Within r2SCAN+rVV10, melt-quenched amorphous (SnO2)0.42(MgO)0.3(ZrO2)0.2(ZnO)0.08 (remark: a learned potential made the glass) is found to have a density of 5.46 g/cm³.

a-Fe68Co9P23 (at.%) was studied in r2SCAN meta-GGA (remark: a learned potential made the glass), where its harmonic heat capacity (500 K) equals 0.475 J/(g K) and its harmonic heat capacity (600 K) equals 0.481 J/(g K).